Calculated properties

At the DFT (PBEsol) level, tin silicide (SnSi5) in I-4m2 shows a calculated smallest direct gap of 0.203 eV.

According to HLE17, beryllium cadmium selenide (BeCdSe2) in I-42d has a calculated smallest direct gap of 2.628 eV.

At the TM level, strontium copper sulfide (SrCu3S4) in Cmmm shows a density of states within about 0.4 eV of the Fermi level of 0.318 states/eV per atom.

According to r²SCAN+SOC, ZnAl2SiP4 in I-42m has a formation energy of -0.57 eV per atom.

At the WC level, gallium aluminum antimonide (GaAl2Sb3) in Immm shows a density of states within about 0.2 eV of the Fermi level of 0.354 states/eV per atom.

At the HSE06 hybrid DFT level, SrMgCu2Zn2 in P-3m1 shows a formation energy of -0.16 eV per atom.

According to HSE06 hybrid DFT, intermetallic Sc3PtGa2Al3 in P-62m (remark: doubtful: it includes the strain energy of another functional's geometry) has a formation energy of -0.97 eV per atom.

At the CAM-B3LYP level, NaAlNH in P63mc shows an elastic constant C33 of 121.9 GPa, an elastic constant C44 of 45.01 GPa, a Poisson's ratio (Hill average) of 0.214, a longitudinal speed of sound in a polycrystal of 8.573 km/s, a transverse speed of sound in a polycrystal of 5.173 km/s and an elastic Debye temperature of 762.1 K.